Computed values

rev-vdW-DF2 predicts that a (010)-oriented surface of baddeleyite (zirconia) (d$_{slab}$ = 10.5 Å) has an ionization energy of 3.9 eV.
TPSS predicts that neutral $\mathrm{Ca_{In}}$ in hexagonal In$_{2}$Ca (P6$_{3}$/mmc) (in the indium-rich limit, using a cell of 36 atoms) (remark: doubtful: it includes the strain energy of another functional's geometry) has a ΔE$_{f}$ of 2.8 eV.
DFT-r2SCAN gives orthorhombic InSc$_{2}$N$_{3}$ (Immm) a ΔE$_{mix}$ vs. Fm$\bar{3}$m ScN and Fm$\bar{3}$m InN of 37.34 meV/atom.
optB88-vdW gives neutral $\mathrm{Sn_{Si}}$ (site 4 of 5) in monoclinic SnSi$_{5}$Ge$_{6}$ (Cm) (36-site supercell, all Δμ = 0 relative to the elemental phases) (remark: doubtful: it includes the strain energy of another functional's geometry) a ΔE$_{f}$ of 0.3 eV.
PET-OMat-S (machine-learned potential) gives rhombohedral Ni$_{3}$Bi$_{3}$S$_{8}$ (R$\bar{3}$m) an enthalpy of formation of -0.2 eV atom⁻¹.
PET-OMat-S (machine-learned potential) predicts that $\mathrm{Au_{Ni}}$ in half-Heusler NiScSb (F$\bar{4}$3m) (site fraction 1/8) has a substitution energy of 0.8 eV.
WC predicts that a sheet of CdMnBr2Cl2 has a magnetic moment of 0.8 μB/atom.
r²SCAN+D3(BJ) gives a sheet of WMoS2Se2 (Cm) (1 layer) an ionization energy of 5.7 eV.